Simulation summary

substitutional Si on the C site near the SiO2/4H-SiC(11-20) interface (at a depth of 6.8 Å in the 4H-SiC from interface 2, site bound to 4 Si) was studied in hybrid DFT (HSE06) (remark: one site in one model; one charge is only metastable; this method missed its lab check), where its vertical transition level for charge +2 to +1 above the VBM of 4H-SiC equals 0.12 eV, its E(q = +1, geometry of q = +2) − E(q = +1, relaxed geometry) equals 0.30 eV and its mass-weighted displacement ΔQ between charge states +2 and +1 equals 0.8 amu^½ Å.